DFT results

crystal  case  theory  remark  dissociation energy for release of a free Se atom, defect charge q = +1 in both initial and final states [eV]
defect complex of an oxygen vacancy and an added selenium atom near the a-SiO2/a-InGaZnO4 heterointerface (model 2)  at a depth of 1.2 Å in amorphous InGaZnO4 from interface 1  HISS  one site in one model; includes a wider rearrangement of the stack; not checked against measurements  3.02